Computed values

aluminum bismuth oxide (AlBiO4) (space group Cmmm)
functional: r²SCAN
θD from the mean sound velocity: 548.8 K

WPdCu intermetallic (space group Cmcm)
functional: GGA-PBEsol
bulk modulus: 243 GPa